crystal; space group; case; functional; remark; result
ordered Pd2Ge0.5Si0.5; P4/mmm; -; DFT (r2SCAN); -; density of states N(E) averaged over approximately EF ± 0.4 eV 0.379 states/eV per atom
Pd-Ag-Au compound PdAg2Au2; Pmmn; 2 + 2 superlattice; optB86b-vdW; doubtful; density of states N(E) averaged over approximately EF ± 0.4 eV 0.309 states/eV per atom
HfVSe4 (hafnium vanadium selenide); P-3m1; 1 + 1 superlattice; rev-vdW-DF2; -; "density of states N(E) averaged over approximately EF ± 0.4 eV 0.498 states/eV per atom; spin polarization near the Fermi level 59.50 %; largest atomic spin magnetic moment 1.211 μ_B"
Ti-Nb compound TiNb; Pmmn; -; optB88-vdW; -; density of states N(E) averaged over approximately EF ± 0.4 eV 1.652 states/eV per atom